crystal	system	method	remark	result
OH-terminated α-quartz SiO2(0001) (9.7 geminal silanols/nm²)	etch step (*O)2Si(OH)2 + HF(g) + NH3(g) → (*O)SiF(OH)2 + *OH + NH3(g) (HF breaking the Si-O back bond, with NH3 as the proton's relay), 1.44 nm² cell	HSE06-D3(BJ)//r²SCAN+rVV10	r2SCAN+rVV10 missed its lab check on barriers; a lower path may exist	intrinsic activation energy (relative to the adsorbed reactant) 1.50 eV; relative energy of the transition state, with the separated reactants as zero 0.31 eV; backward barrier from an intermediate 0.76 eV
H-Si(111) surface with each top Si atom singly terminated	etch step (*Si)GeBr3 + H2O(g) → *SiH + GeBr3(OH)(g) (H2O breaking the last Ge-Si back bond), 1.15 nm² cell	RPBE//r²SCAN+rVV10	r2SCAN+rVV10 missed its lab check on barriers	energy barrier from the adsorbed reactants to the transition state 2.08 eV; transition-state energy minus the sum of the isolated reactant energies 2.12 eV; energy barrier for the back reaction from the adsorbed product complex 1.99 eV; effective activation energy E_a,eff (largest rise from any state to any subsequent state, desorption included) 2.12 eV
Si0.5Ge0.5(100)-(2×1) surface, each dimer atom capped by one Cl	etch step (*Ge)(*Si)SiCl2 + Cl(g) → (*Si)SiCl3 + *Ge• (Cl• breaking the Si-Ge back bond, from the Si side; once the site has reacted with 1 Cl2), 1.22 nm² cell	rev-vdW-DF2//r²SCAN+rVV10	r2SCAN+rVV10 missed its lab check on barriers; includes the strain of a crowded layer; its electronic state is in doubt; one random arrangement of the alloy; semilocal DFT tends to lower or remove radicals' barriers; the saddle covers only a later part of the step	activation barrier relative to the initial state 0.00 eV; overall barrier (largest rise from any state to a later one) 0.00 eV